Simulation summary

Crystal	Symmetry	System	Method	Remark	Result
wurtzite GaN	-	complex formed by a Cd-on-Ga substitution and a Cd-on-Ga substitution, minimum-energy configuration at every charge state	HSE06	not checked against measurements	CTL (0/-1) referenced to the valence band edge, cell volume changed hydrostatically by -1.5% 0.464 eV; CTL (0/-1) referenced to the valence band edge, cell volume changed hydrostatically by +1.5% 0.455 eV; defect level E(0/-1) − Ev, (001) biaxial strain of -2% 0.484 eV; defect level E(0/-1) − Ev, (001) biaxial strain of +2% 0.309 eV; ε(0/-1) − E_VBM for the lowest-energy orientation under [100] uniaxial stress at -1% strain 0.448 eV; ε(0/-1) − E_VBM for the lowest-energy orientation under [100] uniaxial stress at +1% strain 0.433 eV
reconstructed amorphous SiO2 with free OH, plus 0.7 HF per nm²	-	recoil ejection of F from the surface, fluorine at the very top of the slab, attached through 1 F–Si bond, recoiling perpendicularly outward, 0 K, 1.45 nm² cell	r2SCAN	a learned potential made the glass	interatomic distance in the F–Si bond to the surface before momentum transfer 1.58 Å; QTAIM charge of the kicked F atom prior to the kick -0.84 e; average net atomic charge (Bader) per Si atom bonded to it before the recoil is applied 3.24 e
α-In2Se3-type Ga2S2Se monolayer ordered S-Ga-Se-Ga-S upward	-	sixfold-coordinated metals with the central anion layer centred (AbCaB stacking), FE lattice constants	PBEsol	not checked against measurements	E − E_polar 212.31 meV per 5-atom cell
aqueous hydrolysis of the silicon model compound Si(SiH3)F2-SiH3 at the Si-Si bond	-	+6 explicit H2O, pure H2O, associative	ωB97M-V/SMD//B3LYP-D4	this method missed its lab check; the change with temperature is unreliable	effective activation Gibbs energy at 80 °C (maximum rise above the lowest preceding minimum, reactants included) 76.2 kJ/mol; log10 of the reaction rate per bond in 1/s from the Eyring equation for pure water at 80 °C 1.6; effective activation Gibbs energy at 160 °C (maximum rise above the lowest preceding minimum, reactants included) 90.9 kJ/mol; log10 of the reaction rate per bond in 1/s from the Eyring equation for pure water at 160 °C 2.0
HfZrO4	Pc	Ga on Hf's site next to interstitial H, polar orthorhombic phase, Hf and Zr in alternate (001) planes, charge -1, spin 1/2, about C1 symmetry, nucleus: Ga with 3 O at 1.87 to 1.99 Å and 1 H at 1.90 Å, part of the defect and with the most spin	HSE06	this charge is never the stable one; the isotropic part lacks core polarization	⁶⁹Ga isotropic hyperfine coupling 4679 MHz; ⁶⁹Ga anisotropic hyperfine parameter b (A∥ = a + 2b) 78.3 MHz
initially bare β-Si3N4(10-10), then modified (2 N replaced by 3 O: 3.0 per nm²)	-	recoil ejection of Si from the surface, kick along the outward normal to the Si atom, which has 1 Si-N and 3 Si-O bonds to the surface and lies 1.04 Å below the highest atom, 1.32 nm² cell at 0 K, one trajectory after a recoil of 22.08 eV	r2SCAN molecular dynamics	-	potential energy gained by the system at time 4.48 fs 3.26 eV; potential energy gained by the system at time 9.55 fs 6.96 eV; potential energy gained by the system at time 14.19 fs 8.29 eV; potential energy gained by the system at time 20.14 fs 10.01 eV; potential energy gained by the system at time 26.73 fs 12.38 eV; potential energy gained by the system at time 33.18 fs 14.31 eV
amorphous mixed oxide of indium, gallium and zinc in the atomic proportions 4:1:1	-	O atom (of a hydroxyl; neighbours In at 2.28 Å (which has 6 O), In at 2.41 Å (6 O), In at 2.48 Å (6 O); H at 0.965 Å; 0.97 Å from the defect) at interstitial H (charge +1; as a hydroxyl; nearest metals In at 2.7 Å, Zn at 2.7 Å, Zn at 2.8 Å, In at 2.8 Å and In at 2.9 Å)	HSE06 ΔSCF on r2SCAN geometries	a learned potential made the glass; without the cell's charged background, about 0.2 eV higher per unit of positive charge	ΔBE(O 1s) relative to the O mean in the defect-free film 1.64 eV
W	Im-3m, #229	Re solute substituting for W at the 71° mixed dislocation with Burgers vector 1/2⟨111⟩, b = 1/2⟨111⟩, line direction ⟨111⟩, slip plane (110), defect spacing of 8.2 Å along the line	PBEsol	-	nearest-neighbor distance of Re in the bulk 2.73 Å; q_Löwdin(Re), bulk 0.23 e